Simulation summary

| Crystal | Space group | System | Functional | Remark | Result | measured |
|---|---|---|---|---|---|---|
| CdCl2-type NiI2 | R-3m | sheet, 1 layer | LDA | not the ground state | conduction band minimum below the vacuum level 5.11 eV | - |
| hexagonal GaTe | #194 | isolated sheet, 4-layer slab | PBE+D3(BJ) | - | nearest-neighbor distance averaged over all atoms 2.564 angstrom; separation of the outermost nuclei along the surface normal 30.10 angstrom; average layer-to-layer distance 8.359 angstrom | - |
| TiWBSe | #187 | V_Ti[0] defect, 32-site supercell, all Δμ = 0 relative to the elemental phases | PBEsol | - | ΔEf 4.19 eV | - |
| Li2VO3(010) slab | #9 | 8.5 Å slab | PBE | - | surface energy σ 0.83 J/m2 | - |
| ZrTa2C3(10-10) slab | #164 | 11.0 Å slab | PBEsol | - | E_vac − EF 4.46 eV | - |
| Li4PH | #15 | V_P[0] defect, 24-atom supercell | PBEsol | - | mean outward displacement of first-shell atoms from the defect site 0.018 angstrom; maximum host-atom displacement 0.222 angstrom | - |
| CsRbCl2(110) slab | #123 | 10.1 Å slab | HSE06@PBE | - | conduction band minimum below the vacuum level 0.95 eV | - |
| dhcp Co | #194 | - | PBE | - | N(E) within ~0.2 eV of EF 0.900 states/eV per atom; average electron speed at the Fermi level 3.256 10⁵ m/s; DOS spin polarization near EF -66.14 %; maximum local spin moment 1.630 Bohr magnetons | Co (phase not stated): ordered moment 1.71 μB (for Co, net of 3d and 4s parts, neutron diffraction) |
| WMoO6 | #6 | - | PBEsol | - | theoretical energy gap 1.43 eV | - |
| SrCaCd2Br8 | - | isolated sheet | MACE-MPA-0 (machine-learned potential) | - | E_mix (reference: CaCdBr4 and SrCdBr4 sheets of the same type) 1.766 meV/atom | - |
| LaCuSb2(100) slab | #129 | 8.8 Å slab | r2SCAN | doubtful | N(E) within ~0.2 eV of EF 0.314 states/eV per atom | - |
| Ga3PAs2 | Imm2 | - | HSE06@PBE | - | theoretical lowest direct bandgap 1.736 eV | - |
| CoCu(11-20) slab | #187 | 7.4 Å slab | PBEsol | - | N(E) within ~0.2 eV of EF 1.165 states/eV per atom; DOS spin polarization near EF -66.96 %; maximum local spin moment 1.805 Bohr magnetons | - |
| MoPt2-type VNi2 | - | - | rev-vdW-DF2 | doubtful: it includes the strain energy of another functional's geometry | formation energy from the elements -0.26 eV atom⁻¹ | - |
| C | #69 | - | rSCAN | - | theoretical energy gap 0.00 eV | C (phase not stated): band gap 5.48 eV (0 K, indirect) |
| Fe2Co2PtNi(110) slab | #123 | 8.2 Å slab | PBE | - | magnetic moment per atom 1.74 μ_B/atom | - |